Calculated properties

aqueous conversion of [BiBr(H2O)7]²⁺ (dodecahedral, singlet) to [BiBr(H2O)5]²⁺ (pentagonal pyramidal, singlet), H₂O(l) used to balance the equation by ωB97M-V/SMD//B3LYP-D4 with no outer waters (remark: not checked against measurements) → standard ΔG at 25 °C 9.1 kJ/mol
the aqueous conversion of [WO2(C2H2O3)(OH)2]²⁻ (distorted octahedral, singlet, ligand bound by 1 alcohol O and 1 carboxyl O) to [WO3(C2H2O3)(H2O)]²⁻ (octahedral, singlet, ligand bound by 1 alcohol O and 1 carboxyl O), balanced by liquid water; ligand, in any protonation state: glycolate by LC-ωPBE-D3(BJ)/SMD//B3LYP-D4 with no outer waters (remark: not checked against measurements) → standard ΔG at 25 °C 9.5 kJ/mol
aqueous conversion of [Sc(H3SiO4)2(H2O)4]⁺ (octahedral, singlet, ligand bound by 2 O, protonated at O ×6) to [Sc(H3SiO4)2(H2O)5]⁺ (pentagonal bipyramidal, singlet, ligand bound by 2 O, protonated at O ×6), balanced by liquid water; ligand, in any protonation state: silicate by ωB97M-V/SMD//B3LYP-D4 with 12 explicit outer waters and a learned potential's vibrations (remark: not checked against measurements; unsure by about 10 kJ/mol) → standard ΔG at 25 °C 26.0 kJ/mol
aqueous conversion of [Ce(H2PO2)(H2O)7]²⁺ (dodecahedral, doublet, ligand bound by 1 O) to [Ce(H2PO2)(H2O)8]²⁺ (capped square antiprismatic, doublet, ligand bound by 1 O), balanced by liquid water; ligand, in any protonation state: hypophosphite by LC-ωPBE-D3(BJ)/SMD//B3LYP-D4 with no outer waters (remark: not checked against measurements) → standard ΔG at 25 °C 6.5 kJ/mol
aqueous conversion of [La(C4H5O6)(H2O)7]²⁺ (square antiprismatic, singlet, ligand bound by 1 carboxyl O, protonated at alcohol O ×2 and carboxyl O) to [La(C4H5O6)(H2O)6]²⁺ (dodecahedral, singlet, ligand bound by 1 alcohol OH and 1 carboxyl O, protonated at alcohol O, carboxyl O and coordinated alcohol O), balanced by liquid water; ligand, in any protonation state: L-tartrate by r²SCAN-D4/SMD//B3LYP-D4 with no outer waters (remark: not checked against measurements) → standard ΔG at 25 °C -5.3 kJ/mol
aqueous conversion of [Pb(C2H7O7P2)(H2O)4]⁺ (distorted pentagonal pyramidal, singlet, ligand bound by 2 phosphoryl O, protonated at alcohol O and phosphoryl O ×3) to [Pb(C2H7O7P2)(H2O)]⁺ (trigonal pyramidal, singlet, ligand bound by 2 phosphoryl O, protonated at alcohol O and phosphoryl O ×3), balanced by liquid water; ligand, in any protonation state: 1-hydroxyethane-1,1-diphosphonate by LC-ωPBE-D3(BJ)/SMD//B3LYP-D4 with no outer waters (remark: not checked against measurements) → standard ΔG at 25 °C -25.0 kJ/mol
aqueous conversion of [Sn(C2H3O2)(OH)4(H2O)]⁻ (octahedral, singlet, ligand bound by 1 carboxyl O) to [Sn(C2H3O2)(OH)4]⁻ (octahedral, singlet, ligand bound by 2 carboxyl O), balanced by liquid water; ligand, in any protonation state: acetate by ωB97M-V/SMD//B3LYP-D4 with 12 explicit outer waters and a learned potential's vibrations (remark: not checked against measurements; unsure by about 10 kJ/mol) → standard ΔG at 25 °C 18.0 kJ/mol
aqueous conversion of [Hg(C2H4NO2)2(H2O)2] (distorted octahedral, singlet, ligand bound by 2 amine N and 2 carboxyl O) to [Hg(C2H4NO2)2] (seesaw, singlet, ligand bound by 2 amine N and 2 carboxyl O), balanced by liquid water; ligand, in any protonation state: glycinate by r²SCAN-D4/SMD//B3LYP-D4 with no outer waters (remark: not checked against measurements) → standard ΔG at 25 °C -13.8 kJ/mol